RbTl2InCl4 in P2/m / r²SCAN+rVV10 / average Rb Bader charge 0.85 e / average Tl Bader charge 0.72 e / average In Bader charge 0.78 e / average Cl Bader charge -0.77 e
Cu3Al2Se6 in I-42d, #122 / r2SCAN / average Cu Bader charge 0.49 e / average Al Bader charge 2.19 e / average Se Bader charge -0.98 e
La2Pt3 in Immm, #71 / r2SCAN / average La Bader charge 1.59 e / average Pt Bader charge -1.06 e
Y2ScZr in P4mm / r2SCAN / average Y Bader charge 0.32 e / average Sc Bader charge 0.64 e / average Zr Bader charge -1.28 e
Sr3YbI8 in Cm, #8 / r²SCAN+rVV10 / average Sr Bader charge 1.56 e / average Yb Bader charge 1.50 e / average I Bader charge -0.77 e
Ta2NbB4 in Immm / r2SCAN / average Ta Bader charge 1.16 e / average Nb Bader charge 1.42 e / average B Bader charge -0.94 e
Cu3P2S8 in P-3m1 / r²SCAN+rVV10 / average Cu Bader charge 0.76 e / average P Bader charge 1.69 e / average S Bader charge -0.71 e
Ba3Rh7Zn2 in R-3m, #166 / r2SCAN / average Ba Bader charge 1.14 e / average Rh Bader charge -0.56 e / average Zn Bader charge 0.26 e
WICl3 in C2/m, #12 / r²SCAN+U+rVV10 / average W Bader charge 1.89 e / average I Bader charge -0.24 e / average Cl Bader charge -0.55 e
Ti2Ru3Ga in P-3m1, #164 / r2SCAN / average Ti Bader charge 1.46 e / average Ru Bader charge -1.07 e / average Ga Bader charge 0.29 e
Pb4ZnTiNb2O12 in Pm, #6 / r2SCAN / average Pb Bader charge 1.41 e / average Zn Bader charge 1.35 e / average Ti Bader charge 2.30 e / average Nb Bader charge 2.82 e / average O Bader charge -1.24 e
CaTeO3 in P2_1/c, #14 / r2SCAN / average Ca Bader charge 1.64 e / average Te Bader charge 2.27 e / average O Bader charge -1.30 e